Crystal	Space group	System	Functional	Remark	Frequency below which phonons carry 50% of the heat [THz]	Phonon mean free path (MFP) at which cumulative κ reaches 50% of the total [nm]
zinc-blende GeSi	F-43m	interstitial Na, ordered model, charge +1, no free-carrier scattering, 1e20 defects/cm³, 300 K, relaxation-time approximation	HSE06 (partly with r²SCAN force constants) + T-matrix and Boltzmann transport	the same calculation in r2SCAN missed its lab check on dopants that give free carriers; the real, disordered material conducts heat much less well	1.8	1100
beta-Ga2O3	C2/m	arsenic replacing oxygen, O site (CN = 3, 2 tetrahedral Ga neighbors), Q = -1, As off-site after relaxation, w/o free-carrier scattering, defect conc. 1E20/cm3, temp. 300 K, relaxation-time approx.	PBEsol (partly with r²SCAN force constants) + T-matrix and Boltzmann transport	the same calculation in r2SCAN missed its lab check on dopants that give free carriers; the defect's scattering is probably a little low	1.9	78
C	Fd-3m	H on C's site, charge +1, H relaxed off the site, no free-carrier scattering, 1e20 defects/cm³, 300 K, relaxation-time approximation	HSE06 (partly with r²SCAN force constants) + T-matrix and Boltzmann transport	the same calculation in r2SCAN missed its lab check on dopants that give free carriers; from a small supercell, whose images affect the defect strongly	5.5	1800
c-BAs	-	tantalum interstitial defect, defects of charge +1 at 1×10²⁰ cm⁻³, 300 K, single-mode relaxation time approximation, no scattering by free electrons or holes	r²SCAN + T-matrix and Boltzmann transport	this method missed its lab check on dopants that give free carriers	1.1	1300
Ga1 In1 O4 Zn1	R3m	germanium replacing gallium, ordered cell, defect charge +1, defect density 1e20 cm⁻³, relaxation time approximation at 300 K, scattering by free carriers not included	HSE06 (partly with r²SCAN force constants) + T-matrix and Boltzmann transport	the same calculation in r2SCAN missed its lab check on dopants that give free carriers; the defect's scattering is probably a little low; the real, disordered material conducts heat much less well	1.8	180
cubic BN	-	zirconium replacing boron, defects of charge +1 at 1×10²⁰ cm⁻³, 300 K, single-mode relaxation time approximation, no scattering by free electrons or holes	HSE06 (partly with r²SCAN force constants) + T-matrix and Boltzmann transport	the same calculation in r2SCAN missed its lab check on dopants that give free carriers; the defect's scattering is probably a little low; from a small supercell, whose images affect the defect strongly	12	80
rutile SnO2	P42/mnm	nitrogen replacing oxygen, RTA solution at 300 K, charge-neutral centers with 1 unpaired electron, N_def = 1×10^20 cm^-3	PBEsol (partly with r²SCAN force constants) + T-matrix and Boltzmann transport	the same calculation in r2SCAN missed its lab check; leaves out scattering by the defect's spin or reorientation	2.9	65
3C-SiC	F-43m	Ge on C's site, charge +2, 2 unpaired electrons, no free-carrier scattering, 1e20 defects/cm³, 300 K, relaxation-time approximation	r²SCAN + T-matrix and Boltzmann transport	this method missed its lab check on dopants that give free carriers; the defect's scattering is probably a little low; leaves out scattering by the defect's spin or reorientation; may not be converged in the phonon mesh; rough, as its electronic state depends on the k-points	1.9	3600
bixbyite In2O3	-	zinc replacing indium, In site with C2 symmetry, charge state -1, free-carrier scattering neglected, defect concentration 1 × 10²⁰ cm⁻³, at 300 K, within the RTA	r²SCAN + T-matrix and Boltzmann transport	this method missed its lab check on dopants that give free carriers; the defect's scattering is probably a little low	1.5	120
zinc-blende GaAs	F-43m	tungsten replacing gallium, RTA at 300 K, q = +1, S = 2/2, n_def = 1×10²⁰ cm⁻³, without phonon–carrier scattering	HSE06 (partly with r²SCAN force constants) + T-matrix and Boltzmann transport	the same calculation in r2SCAN missed its lab check on dopants that give free carriers; the defect's scattering is probably a little low; leaves out scattering by the defect's spin or reorientation	1.5	180
w-AlN	-	selenium replacing nitrogen, defects of charge -1 at 1×10²⁰ cm⁻³, 300 K, single-mode relaxation time approximation, no scattering by free electrons or holes	PBEsol (partly with r²SCAN force constants) + T-matrix and Boltzmann transport	the same calculation in r2SCAN missed its lab check on dopants that give free carriers; the defect's scattering is probably a little low	2.8	350
diamond-cubic Ge	Fd-3m	Ti on Ge's site, neutral, 1e20 defects/cm³, 300 K, relaxation-time approximation	HSE06 (partly with r²SCAN force constants) + T-matrix and Boltzmann transport	the same calculation in r2SCAN missed its lab check; from a small supercell, whose images affect the defect strongly	1.0	600
cubic InAs	F-43m	germanium replacing arsenic, defects of charge -1 at 1×10²⁰ cm⁻³, 300 K, single-mode relaxation time approximation, no scattering by free electrons or holes	PBEsol (partly with r²SCAN force constants) + T-matrix and Boltzmann transport	the same calculation in r2SCAN missed its lab check on dopants that give free carriers; the defect's scattering is probably a little low; the change in the bonds probably reaches beyond the atoms calculated; the host's gap nearly or wholly closes in this functional	1.0	330
α-Al2O3	R-3c	P on O's site, charge -1, no free-carrier scattering, 1e20 defects/cm³, 300 K, relaxation-time approximation	HSE06 (partly with r²SCAN force constants) + T-matrix and Boltzmann transport	the same calculation in r2SCAN missed its lab check on dopants that give free carriers; the defect's scattering is probably a little low	3.9	59
wurtzite GaN	P63mc	mercury replacing gallium, defects of charge -1 at 1×10²⁰ cm⁻³, 300 K, single-mode relaxation time approximation, no scattering by free electrons or holes	r²SCAN + T-matrix and Boltzmann transport	this method missed its lab check on dopants that give free carriers; the defect's scattering is probably a little low	3.8	130
zinc-blende InP	F-43m	gadolinium replacing indium, 1e20 neutral defects per cm³ at 300 K, in the relaxation time approximation	HSE06 (partly with r²SCAN force constants) + T-matrix and Boltzmann transport	the same calculation in r2SCAN missed its lab check	1.3	240
zinc-blende BP	F-43m	Hf on B's site, charge +1, Hf relaxed off the site, no free-carrier scattering, 1e20 defects/cm³, 300 K, relaxation-time approximation	r²SCAN + T-matrix and Boltzmann transport	this method missed its lab check on dopants that give free carriers	6.0	61
diamond cubic Si	Fd-3m	arsenic interstitial defect, defects of charge +1 at 1×10²⁰ cm⁻³, 300 K, single-mode relaxation time approximation, no scattering by free electrons or holes	PBEsol (partly with r²SCAN force constants) + T-matrix and Boltzmann transport	the same calculation in r2SCAN missed its lab check on dopants that give free carriers; from a small supercell, whose images affect the defect strongly	1.2	1700
bromellite (BeO)	-	zinc replacing beryllium, 1e20 neutral defects per cm³ at 300 K, in the relaxation time approximation	PBEsol (partly with r²SCAN force constants) + T-matrix and Boltzmann transport	the same calculation in r2SCAN missed its lab check	10	45
Mg1 O1	Fm-3m	manganese replacing magnesium, RTA at 300 K, q = +2, S = 3/2, n_def = 1×10²⁰ cm⁻³, without phonon–carrier scattering	PBEsol (partly with r²SCAN force constants) + T-matrix and Boltzmann transport	the same calculation in r2SCAN missed its lab check on dopants that give free carriers; the defect's scattering is probably a little low; leaves out scattering by the defect's spin or reorientation	5.7	33
B3 AlP	-	germanium replacing aluminum, defects of charge +1 at 1×10²⁰ cm⁻³, 300 K, single-mode relaxation time approximation, no scattering by free electrons or holes	r²SCAN + T-matrix and Boltzmann transport	this method missed its lab check on dopants that give free carriers; the defect's scattering is probably a little low	2.6	160
cubic GaP	-	titanium replacing gallium, defects of charge +1 at 1×10²⁰ cm⁻³, 300 K, single-mode relaxation time approximation, no scattering by free electrons or holes	HSE06 (partly with r²SCAN force constants) + T-matrix and Boltzmann transport	the same calculation in r2SCAN missed its lab check on dopants that give free carriers; the defect's scattering is probably a little low; from a small supercell, whose images affect the defect strongly	1.7	470